Compound & Symmetry & Case & Functional & Remark & Defect formation enthalpy ΔH$_{f}$ [eV] \\
\hline
ordered Sn$_{0.5}$Si$_{0.5}$O$_{2}$ & P$\bar{4}$2$_{1}$m & neutral O-site vacancy (V$_{O}$) (3-fold site), pure-element reservoirs, 24-atom supercell & PBE & doubtful: it includes the strain energy of another functional's geometry & 3.6 \\